Simulation summary

We ran HSE06 hybrid DFT on Au3La4Ru in Pmm2 and found that its volume per atom is 27 Å³/atom.
When Al8NbTi3 in Cm (-1% strain applied along the [010] axis) is calculated with r2SCAN meta-GGA, the volume per atom is 16 Å³/atom.
When MgInB4 in P6/mmm is calculated with r2SCAN meta-GGA, the volume per atom is 10 Å³/atom.
We ran DFT (PBEsol) on Ba2O6RuTi in I4/mmm and found that its volume per atom is 12 Å³/atom.
When Al3K2 in I4/mmm is calculated with HISS+SOC, the volume per atom is 30 Å³/atom.
We ran HSE06+D3(BJ) on Nb2ReS6 in Cm and found that its volume per atom is 17 Å³/atom.
We ran PET-OMAD-S+D3(BJ) (machine-learned potential) on BiPSSr4 in I4mm (pressurized to 3 GPa) and found that its volume per atom is 30 Å³/atom.
When AlCu5NiRu in Pmm2 (pressurized to 4 GPa) is calculated with optPBE-vdW, the volume per atom is 12 Å³/atom.